crystal; method; Drude plasma frequency [eV]
W6Fe7 μ phase; r²SCAN, from the optical spectrum; 1.97